Calculated properties

At the DFT (LDA) level, Sc2InGa3N6 (space group Amm2, #38) (remark: doubtful: it includes the strain energy of another functional's geometry) shows a formation energy of -0.86 eV atom⁻¹.